[DFT-HSE06] tetragonal BaTiN2 in #129: calculated band gap = 1.7 eV
[DFT-r2SCAN] monoclinic AgAuSe(100) slab in #12: surface energy per unit area = 0.2 J/m²
[r²SCANh] triclinic Hf24(CN)CN29 in #1: formation energy per atom = -1.7 eV/atom
[DFT (LDA)] Sc8WN10 in C2/m: shear modulus = 159 GPa, modulus of elasticity in tension = 384 GPa